First-principles data

| formula | functional | remark | result |
|---|---|---|---|
| S-site Cl in free-standing 2H-WS2 single layer | HSE06 hybrid DFT | not checked against measurements | formation energy when neutral (from Cl2 gas and α-S) 1.82 eV |
| intralayer W_i in freestanding 1L-WSe2 (2H, biaxial strain ε = −2%) | r²SCAN+rVV10 | the same atoms are lower as another defect; not checked against measurements | formation energy when neutral (from bcc W) 6.73 eV; formation energy when neutral (W-rich) 6.73 eV; formation energy when neutral (Se-rich) 8.31 eV |
| substitutional O on the S sublattice next to an adjacent V_S in the same S sublayer of unsupported monolayer 2H-MoS2 | HSE06 hybrid DFT | a lower bound, as the guest's own compounds aren't counted; not checked against measurements | formation energy when neutral (Mo-rich, with O from O2 gas) -1.04 eV; formation energy when neutral (S-rich, with O from O2 gas) 1.88 eV |
| neighbouring In_B + V_N pair in unsupported monolayer h-BN | rev-vdW-DF2 | depends on the cell's size; a lower bound, as the guest's own compounds aren't counted; not checked against measurements | formation energy when neutral (B-rich, with In from solid In) 6.87 eV; formation energy when neutral (N-rich, with In from solid In) 6.87 eV |